The (103) facet of Ga2Cu2Pa in I4/mmm, No. 139 (slab: large) was studied in RPBE, where its adsorption energy of H by RPBE equals -0.259 eV, its adsorption energy of CO by RPBE equals -1.57 eV and its adsorption energy of H less that of CO by RPBE equals 1.31 eV. Within r2SCAN, CdZnS2 in P-4m2 is found to have a density of 4.50 g/cm³, an energy above competing phases of 20 meV/atom and a cohesive energy of 2.99 eV/atom.